First-principles data

| Formula | Space group | System | Theory | Remark | Result |
|---|---|---|---|---|---|
| Ir3Te4Se4 | P-1 | substitutional S impurity at the Se site (S_Se) (3-fold site), 1-in-12 replacement | PBEsol | - | density of states within about 0.4 eV of the Fermi level 0.347 states/eV per atom |
| A15 Nb3Pb | - | neutral H interstitial (H_i), supercell of 32 atoms | LDA | - | density of states within about 0.4 eV of the Fermi level 1.108 states/eV per atom |
| Hf3TaSe8 | C2/m | - | PBE+D3(BJ) | - | density of states within about 0.4 eV of the Fermi level 0.272 states/eV per atom |
| Zr2Ti3N5 | I4/mmm | substitutional C impurity at the N site (C_N) (next to 1 Ti and 5 Zr), with 20% carbon | LDA | - | density of states within about 0.4 eV of the Fermi level 0.397 states/eV per atom |
| WMo2ReS8 | Pmm2 | - | PBE+D3(BJ) | - | density of states within about 0.4 eV of the Fermi level 0.238 states/eV per atom |
| NbW3Se8 | Pmm2 | neutral Se vacancy (site 1 of 4), 24-atom cell | r2SCAN+rVV10 | - | density of states within about 0.4 eV of the Fermi level 0.173 states/eV per atom |
| CaIn2Si2 | P2 | substitutional Ge impurity at the Si site (Ge_Si) (5-fold site), 1-in-12 replacement | PBE | - | density of states within about 0.4 eV of the Fermi level 0.208 states/eV per atom |
| Pb3C2Ge | P3m1 | B substituting for C (site 2 of 2), 25% B | r²SCAN | - | density of states within about 0.4 eV of the Fermi level 0.224 states/eV per atom |
| hafnium trialuminide | C2/m | substitutional Zn impurity at the Al site (Zn_Al) (site 1 of 3), 1-in-24 replacement | LDA | - | density of states within about 0.4 eV of the Fermi level 0.262 states/eV per atom |
| NbWS2Se2 | P3m1 | substitutional Cr impurity at the W site (Cr_W), 1-in-4 replacement | rSCAN | doubtful | density of states within about 0.4 eV of the Fermi level 0.377 states/eV per atom |
| β-ZrSi | Cmcm | - | revPBE | doubtful: the average over energy may be far from the value at the Fermi level itself, and can even change the other way | density of states within about 0.4 eV of the Fermi level 0.324 states/eV per atom |
| Li4Mg8GaAg3 | Pm-3m | - | PBE+D3(BJ) | - | density of states within about 0.4 eV of the Fermi level 0.321 states/eV per atom |
| TaCuAl | Amm2 | neutral Ta vacancy (next to 5 Al, 7 Cu and 4 Ta), 36-atom cell | PBEsol | - | density of states within about 0.4 eV of the Fermi level 0.549 states/eV per atom |
| Fe2Pt3PdNi2 | Cmmm | substitutional Co impurity at the Fe site (Co_Fe), with 25% cobalt | revPBE | - | density of states within about 0.4 eV of the Fermi level 1.023 states/eV per atom; spin polarisation near the Fermi level -58.06 %; net spin moment of the cell 17.96 μB; largest spin moment on one atom 3.281 μB |
| TiSnS2Te2 | P3m1 | substitutional Ga impurity at the Sn site (Ga_Sn), 1-in-4 replacement | optB88-vdW | doubtful | density of states within about 0.4 eV of the Fermi level 0.380 states/eV per atom |
| Pb3CdSn2TeSe5 | Cmmm | - | r²SCAN | - | density of states within about 0.4 eV of the Fermi level 0.055 states/eV per atom |
| ZrTiN2 | R-3m | - | PBEsol | - | density of states within about 0.4 eV of the Fermi level 0.408 states/eV per atom |
| Nb | Im-3m | - | PBE | doubtful | density of states within about 0.4 eV of the Fermi level 1.404 states/eV per atom |
| Ta4Se5S3 | - | isolated sheet | PBE | - | density of states within about 0.4 eV of the Fermi level 0.580 states/eV per atom |
| spinel LiTi2O4 | Fd-3m | Cl substituting for O, 12.5% Cl | PBEsol | - | density of states within about 0.4 eV of the Fermi level 0.501 states/eV per atom |
| InBP2 | P3m1 | - | r2SCAN+D3(BJ) | - | density of states within about 0.4 eV of the Fermi level 0.092 states/eV per atom |
| HfZr2Ni3Al3 | Amm2 | - | PBE | - | density of states within about 0.4 eV of the Fermi level 0.525 states/eV per atom |
| LuThAl6 | P-6m2 | - | r2SCAN+SOC | - | density of states within about 0.4 eV of the Fermi level 0.284 states/eV per atom |
| ZrTi3Si3Ge | Pm | - | r²SCAN | - | density of states within about 0.4 eV of the Fermi level 0.351 states/eV per atom |